Simulation summary

GeNiSb in P2<sub>1</sub>/c | r²SCAN | net spin moment: 0.0 μ_B/atom